Computed values

Formula  Symmetry  Method  D(E) averaged from about 0.2 eV below to about 0.2 eV above EF [states/eV per atom]
magnesium yttrium germanide (MgY2Ge2)  P4/mbm, No. 127  LDA (VWN)  0.293